compound	space group	system	functional	remark	result
SiC	P63mc	4H polytype, in shear on (11-20) along [0001], other stresses relaxed	DFT (r2SCAN)	-	length of the most stretched Si–C bond at 0% shear strain 1.885 Å; length of the most stretched Si–C bond at 1.4% shear strain 1.890 Å; length of the most stretched Si–C bond at 3.5% shear strain 1.897 Å; length of the most stretched Si–C bond at 7% shear strain 1.911 Å; length of the most stretched Si–C bond at 10.5% shear strain 1.928 Å; length of the most stretched Si–C bond at 14% shear strain 1.946 Å
gaseous LaH(OMe)2⁺	-	doublet, rearranged, cation of: hydridodimethoxolanthanum	ωB97X-D3(BJ)	-	shortest La–H distance 3.207 Å; shortest La–O distance 2.074 Å
NH3(ads) → NH2(ads) + H(ads) on hexagonal MoSi2(10-11) (Si termination)	-	-	rev-vdW-DF2	-	N-H separation at the saddle point for the dissociating bond 1.56 Å; absolute value of the transition-state imaginary frequency, frozen slab 1163 1/cm; net QTAIM charge on the adsorbate in the transition state -0.64 e; zero-point energy correction to the forward activation energy -0.21 eV
alpha-quartz SiO2	P3221	Sn on Si's site next to a vacancy of O, net spin 1 μB at charge +1 and 0 μB at charge 0	DFT (r2SCAN)	one charge is never the lowest (negative U)	total mass-weighted distortion ΔQ (+1/0) 9.62 amu^½ Å; maximum atomic displacement between charge states +1 and 0 1.39 Å
SiH3N(CH3)2 adsorbed on Si-terminated ZrSi2(021) (axes c < a < b)	-	-	RPBE//rev-vdW-DF2	the same calculation in rev-vdW-DF2 missed its lab check	energy of adsorption (negative = exothermic) 0.15 eV; ΔE_form (ref. CH4(g), NH3(g), SiH4(g), H2(g)) 2.28 eV
amorphous ternary oxide containing indium and zinc in a mole ratio of 1 to 1	-	O atom (bonded to 3 In and 1 Zn; to 2 In and 1 Zn without the defect; 3.01 Å from the defect) at an O vacancy holding one H (charge +1; as H on metal; the missing O was bonded to 2 In and 1 Zn; nearest metals In at 2.0 Å, Zn at 2.1 Å, In at 2.2 Å, In at 3.1 Å and Zn at 3.7 Å)	HSE06 on r²SCAN geometries	such values missed their lab check; a learned potential made the glass	¹⁷O quadrupole coupling C_Q (eQV_zz/h) 1.47 MHz
F⁻ + IF3⁺ ion-pair channel of gas-phase IF4 under electron impact	-	-	r²SCAN-D4//ωB97X-D3(BJ)	not checked against measurements	thermodynamic threshold (T = 0 K) 9.80 eV
amorphous Si3N4 with 4.3×10¹⁴ cm⁻² NH2 and 4.3×10¹⁴ cm⁻² NH	-	reaction N-H* + HfI4 → N-HfI3* + HI at a full inhibitor layer of butanal (bound by butanal → C4H8O*; 0.9 per nm²), lateral cell area 1.16 nm², under 10 Pa of gas	transition-state theory on rev-vdW-DF2//r²SCAN+rVV10	not checked against measurements; its edge-sharing tetrahedra may be unusually reactive; one patch of a glass that a learned potential made; the slab has a lower form; with estimated vibrations	Arrhenius activation energy for reaction from the adsorbed state (250 °C) 0.45 eV; log10 of the rate constant from the adsorbed state in s⁻¹ at 250 °C 8.8; log10 of the reaction probability at 250 °C 0.0
β-ZrF4(-111)	-	reaction ZrCl2* + 2 F* → Zr vacancy + ZrF2Cl2(g) at a top Zr atom (originally bonded to 6 F), 1.80 nm² cell	r²SCAN+rVV10	not checked against measurements	etch product desorption energy 2.37 eV
β-Ga2O3	C2/m	vanadium (V, which isn't a vacancy) on Ga's site, on the 4i site with 6 O neighbours at a mean 2.00 Å	r²SCAN with HSE06 band edges	this method missed its lab check	highest thermodynamically stable charge state 2 e; minimum stable charge state 0.00 e
amorphous ternary oxide containing indium and gallium in a mole ratio of 1 to 1	-	O atom (neighbours Ga at 1.87 Å (which has 4 O), Ga at 1.94 Å (5 O), In at 2.23 Å (7 O), In at 2.29 Å (6 O)), pristine, quenched model 4	DFT (r2SCAN)	not checked against measurements; a learned potential made the glass	initial-state O 1s core-level shift (CLS) from the mean O binding energy in the defect-free film 0.99 eV
isolated neutral Co–Bi atom pair	-	lowest-lying state found, measured from the free-atom dissociation limit	scalar-relativistic ωB97M-V	not checked against measurements; lacks spin-orbit coupling, which matters here	two-body interaction energy at 1.6 Å separation 13.74 eV; two-body interaction energy at 1.8 Å separation 4.640 eV; two-body interaction energy at 2 Å separation 0.832 eV; two-body interaction energy at 2.2 Å separation -0.660 eV
CH3 adsorbed on bare α-Al2O3(0001)	-	coverage 0.73 per nm², intact	r²SCAN+rVV10	-	shortest C-Al bond length between adsorbate and surface 2.27 Å; largest change in C-H bond length on adsorption 0.005 Å
5-layer stack of BN in Ab Bc Cb Bc Ab stacking	-	stacking order: bottom → top, anions: uppercase	r²SCAN+rVV10	not checked against measurements	vacuum-aligned VBM at K (upper-side vacuum) -6.093 eV; contribution of layer 1 from the bottom to the valence band maximum 50 %; contribution of layer 2 from the bottom to the valence band maximum 0.00 %; contribution of layer 3 from the bottom to the valence band maximum 0.00 %; contribution of layer 4 from the bottom to the valence band maximum 0.00 %; contribution of layer 5 from the bottom to the valence band maximum 50 %
HfO2 on (001) silicon	-	Si dangling bond (backed by two Si and one O) (charge 0; spin moment 1 μB; 0.6 Å into the Si from the interface; nearest its centre are Si at 0.0 Å, O at 1.6 Å and Si at 2.3 Å) in a stack	PBEsol on HSE06 geometries	atoms' shifts narrowly missed their lab check; one small model of the interface	defect-induced initial-state Si 2p core-level shift for one atom 0.0 Å from the defect center 0.14 eV; defect-induced initial-state O 1s core-level shift for one atom 1.6 Å from the defect center 0.06 eV; defect-induced Si 2p XPS binding energy shift in the initial-state approximation, averaged over 2 atoms located 2.3 Å from the center of the defect 0.08 eV; defect-induced initial-state Si 2p core-level shift for one atom 3.2 Å from the defect center 0.00 eV; defect-induced initial-state O 1s core-level shift for one atom 3.4 Å from the defect center 0.00 eV; defect-induced Si 2p XPS binding energy shift in the initial-state approximation, averaged over 2 atoms located 3.7 Å from the center of the defect 0.03 eV
elementary step CC(C)CHCHCC* + * → CCHCHC(C)C* + C* on Ru(10-15)	-	-	harmonic transition-state theory on optB88-vdW//rev-vdW-DF2	the same calculation in rev-vdW-DF2 missed its lab check on barriers	log10 of the forward rate constant in s⁻¹ at 200 °C -3.8; log10 of the forward rate constant in s⁻¹ at 300 °C -0.8; log10 of the forward rate constant in s⁻¹ at 400 °C 1.3; log10 of the site-normalized backward rate constant in s⁻¹ at unit coverages, 300 °C 1.5
gas-phase dissociation GaMe(OH)2 → Ga(OH)2 + CH3	-	-	PBE0-D3(BJ)//ωB97X-D3(BJ)	not checked against measurements	0 K bond dissociation energy 3.14 eV
N vacancy near the SiO2/Si3N4 interface	-	3.1 Å from interface 1 in a-Si3N4, coordinated by 3 Si	HISS	one site in one model; the glass itself may hold the carrier; not converged with the cell's size; the same calculation in HSE06 missed its lab check	defect level (-3/-4) above E_V of a-Si3N4 4.65 eV
CHCO* dissociation to CHC* + O* at the (111) surface of rhodium	-	-	harmonic transition-state theory on r²SCAN+rVV10//rev-vdW-DF2	the same calculation in rev-vdW-DF2 missed its lab check on barriers; the slab's lower magnetic state isn't used	log10 of the forward rate constant in s⁻¹ at 200 °C -6.6; log10 of the forward rate constant in s⁻¹ at 300 °C -3.3; log10 of the forward rate constant in s⁻¹ at 400 °C -0.9; log10 of the site-normalized backward rate constant in s⁻¹ at unit coverages, 300 °C -2.7
TiN	Fm-3m	in biaxial tension in (111), equal strains in the plane, free along its normal	DFT (r2SCAN)	past the first instability in r2SCAN	average biaxial true stress at 10% equibiaxial strain 43.5 GPa; average biaxial true stress at 12% equibiaxial strain 48.7 GPa; average biaxial true stress at 14% equibiaxial strain 52.7 GPa; average biaxial true stress at 16% equibiaxial strain 55.6 GPa; average biaxial true stress at 18% equibiaxial strain 56.9 GPa; average biaxial true stress at 19% equibiaxial strain 56.5 GPa
amorphous ternary oxide containing indium and zinc in a mole ratio of 5 to 1	-	O atom (bonded to 4 In; to 3 In without the defect; 2.65 Å from the defect) at interstitial H (charge -1; as H on metal; nearest metals In at 1.8 Å, In at 2.6 Å, In at 2.7 Å, In at 3.0 Å and In at 3.1 Å)	DFT (r2SCAN)	not checked against measurements; a learned potential made the glass; usually not the lowest form at this charge; without the cell's charged background, about 0.2 eV higher per unit of positive charge; with the core hole its sign may differ	initial-state O 1s core-level shift (CLS) from the mean O binding energy in the defect-free film -0.52 eV; ΔE_B(O 1s, initial state) with respect to the same site in the defect-free cell 0.14 eV
clean Si0.25Ge0.75(001)-2×1	-	band of the wag of SiH2 bonded to two Si (mixed with the twist of SiH2 bonded to two Si; one mode per cell) at the reacting site after the step Si2H6(g) → Si2H5* + H* (at the two atoms of one dimer (bare Si and bare Si)), slab model with a cell area of 2.5 nm²	rev-vdW-DF2	the product may have lower forms	ω_harm 644 1/cm
SiHF* on Si-terminated Mo5Si3(110)	-	-	rev-vdW-DF2	-	minimum adsorbate–surface Si–Mo distance 2.52 Å; F–Si bond length in the adsorbate 1.63 Å; Si–H bond length in the adsorbate 1.50 Å
rutile TiO2 with 1 Mg_Ti and 2 H_i per 16-f.u. cell	-	lowest arrangement found, stress-free, space group P-1, the ideal rutile cell's axes a ≤ b, single domain at 0 K and fixed strain	DFT (LDA)	the same calculation in r2SCAN+rVV10 missed its lab check; the rutile cell can't hold a distortion that may lower it; functionals disagree over twofold along one direction; functionals disagree on whether it's polar; undoped rutile TiO2 comes out much too soft	average static permittivity ⟨ε_s⟩ 137; total (electronic + ionic) dielectric constant along a 86.0; static dielectric tensor component ε_bb 112; c-axis static κ 215